Simulation summary

We ran r2SCAN on YTeF (space group Cmcm, no. 63) and found that its ⟨ε∞⟩ is 5.791 and its static refractive index n(0) averaged over directions is 2.406.
We ran PBEsol on HfTiN₂O (space group I4mm, no. 107) (+0.8% biaxial strain in the (110) plane) (remark: doubtful) and found that its ⟨ε∞⟩ is 7.388 and its static refractive index n(0) averaged over directions is 2.718.
When Cd3Hg2Zn3S8 (space group P3m1) is calculated with EV93 (remark: doubtful), the ⟨ε∞⟩ is 5.933 and the static refractive index n(0) averaged over directions is 2.436.
When Y₄Te₃Se₄ (space group C2/m, no. 12) is calculated with PBEsol, the ⟨ε∞⟩ is 9.383 and the static refractive index n(0) averaged over directions is 3.063.
When K₃H₂F (space group Immm, no. 71) (at 4.5 GPa) is calculated with LDA, the ⟨ε∞⟩ is 2.677 and the static refractive index n(0) averaged over directions is 1.636.
We ran PBEsol on Al₄NP₃ (space group P4̄m2, no. 115) (remark: doubtful) and found that its ⟨ε∞⟩ is 8.684 and its static refractive index n(0) averaged over directions is 2.947.
We ran PBEsol on In₄GaAl₃P₈ (space group I4̄m2, no. 119) (remark: doubtful) and found that its ⟨ε∞⟩ is 9.907, its average κL at 300 K is 29.93 W/(m K), its κL (⊥ c, 300 K) is 30.83 W/(m K), its lattice thermal conductivity in the c direction at 300 K is 28.13 W/(m K), its isotopically pure lattice thermal conductivity κ_pure at 300 K, averaged over x, y and z is 30.11 W/(m K) and its static refractive index n(0) averaged over directions is 3.147.
When Y₄N₂Br₅Cl (space group Cm, no. 8) is calculated with r2SCAN, the ⟨ε∞⟩ is 3.948 and the static refractive index n(0) averaged over directions is 1.987.
When CsNaK₄I₆ (space group C2/m, no. 12) is calculated with PBEsol, the ⟨ε∞⟩ is 3.034 and the static refractive index n(0) averaged over directions is 1.742.
We ran r2SCAN on Y₃Sc₂InN₆ (space group C2/m, no. 12) (remark: doubtful) and found that its ⟨ε∞⟩ is 8.668 and its static refractive index n(0) averaged over directions is 2.944.
We ran HLE16 on cubic spinel zinc germanate (space group Fd3̄m, no. 227) and found that its ⟨ε∞⟩ is 3.507, its static refractive index n(0) averaged over directions is 1.873 and its linear birefringence (e-ray index minus o-ray index) is 0.000. In the lab, Zn2GeO4 (R-3) shows a refractive index of 1.769 (at 589 nm, middle principal value).
We ran r²SCAN+D4 on Fr₂Na₂TeSe (space group Imma, no. 74) and found that its ⟨ε∞⟩ is 4.086 and its static refractive index n(0) averaged over directions is 2.021.
We ran PBEsol on ordered GaP₀.₅As₀.₅ (space group Pmc2₁, no. 26) (remark: doubtful) and found that its ⟨ε∞⟩ is 11.57 and its static refractive index n(0) averaged over directions is 3.402.
When LiTiRuBi (space group F4̄3m, no. 216) is calculated with PBEsol (remark: doubtful), the ⟨ε∞⟩ is 23.27 and the static refractive index n(0) averaged over directions is 4.824.
We ran PBEsol on Mg₂Cd₂ZnSe₅ (space group Imm2, no. 44) (remark: doubtful) and found that its ⟨ε∞⟩ is 6.270 and its static refractive index n(0) averaged over directions is 2.504.
We ran PBEsol on CsK₃Au₂BiSb (space group Pm, no. 6) (remark: doubtful) and found that its ⟨ε∞⟩ is 8.407 and its static refractive index n(0) averaged over directions is 2.900.
We ran r²SCAN+D3(BJ)-ATM on ScGaSe2O6F2 (space group Pm) (on the lattice of LuScSe2O6F2) and found that its ⟨ε∞⟩ is 3.290 and its static refractive index n(0) averaged over directions is 1.814.
We ran r2SCAN on Mg₂Zn₂SnGeO₈ (space group C2/m, no. 12) and found that its ⟨ε∞⟩ is 3.640 and its static refractive index n(0) averaged over directions is 1.908.
When ordered Sn₀.₂₅Ge₀.₇₅S₂ (space group P1, no. 1) is calculated with PBEsol, the ⟨ε∞⟩ is 6.363 and the static refractive index n(0) averaged over directions is 2.522.
We ran r²SCAN+D4 on barium gallate (space group Ama2, no. 40) and found that its ⟨ε∞⟩ is 3.233 and its static refractive index n(0) averaged over directions is 1.798.
When yttrium pyrogermanate (space group P2₁/m, no. 11) is calculated with r2SCAN, the ⟨ε∞⟩ is 3.368 and the static refractive index n(0) averaged over directions is 1.835. As measured, Y2Ge2O7 (P41212) has a refractive index of 1.84.
We ran r2SCAN on BeAu₂I₃Br (space group Cm, no. 8) (remark: doubtful: this method may have relaxed the cell to another structure than the given one) and found that its ⟨ε∞⟩ is 4.736.
We ran r2SCAN on Ba5N2S2 (space group C2/m) (remark: doubtful) and found that its ⟨ε∞⟩ is 5.889 and its static refractive index n(0) averaged over directions is 2.427.
When RbICl (space group P-1) is calculated with r²SCAN+D3(BJ), the ⟨ε∞⟩ is 3.051 and the static refractive index n(0) averaged over directions is 1.747.
We ran r2SCAN on AgZnVS3O (space group P1) (remark: doubtful: this method may have relaxed the cell to another structure than the given one) and found that its ⟨ε∞⟩ is 7.220.
We ran PBEsol on Ba₃Sr₃AsP₂Br₃ (space group Cm, no. 8) (remark: doubtful) and found that its ⟨ε∞⟩ is 5.977 and its static refractive index n(0) averaged over directions is 2.445.
We ran PBEsol on Mg₂Cd₂SeS₃ (space group Pmm2, no. 25) (remark: doubtful) and found that its ⟨ε∞⟩ is 7.596 and its static refractive index n(0) averaged over directions is 2.756.
When Cs₂Rb₂BeAsP (space group R3m, no. 160) is calculated with PBEsol (remark: doubtful), the ⟨ε∞⟩ is 4.957 and the static refractive index n(0) averaged over directions is 2.226.
We ran PBEsol on Cs₂Ge₂O₃ (space group R3̄m, no. 166) (remark: doubtful) and found that its ⟨ε∞⟩ is 4.895 and its static refractive index n(0) averaged over directions is 2.212.
When PbCd5Te2S4 (space group P1) is calculated with PBEsol, the ⟨ε∞⟩ is 7.327 and the static refractive index n(0) averaged over directions is 2.707.
When KMgPCl₆ (space group P312, no. 149) (+1.2% biaxial strain in the (10-10) plane) is calculated with r²SCAN+D4, the ⟨ε∞⟩ is 3.066 and the static refractive index n(0) averaged over directions is 1.751.
When Ba2SrLa3N3O3 (space group Cm) is calculated with PBEsol (remark: doubtful: it relaxed to a cell whose proportions differ from the given one's by over 8%), the ⟨ε∞⟩ is 6.570 and the static refractive index n(0) averaged over directions is 2.563.